Computed values

crystal & space group & case & method & remark & result \\
\hline
HfSTe & P3m1, no. 156 & two-dimensional crystal, number of layers: 3 & r2SCAN meta-GGA & - & computed band gap Eg 0.0 eV \\
Ta2NbC3 & Immm & - & DFT-LDA & doubtful: it includes the strain energy of another functional's geometry & formation energy from the elements -0.7 eV per atom \\